anti-K2NiF4-type Ca4As2O (001); the study of adsorption in HSE06 (starting from r2SCAN+rVV10's structures); hydrogen adsorption energy calculated with the HSE06 hybrid functional: 1.36 eV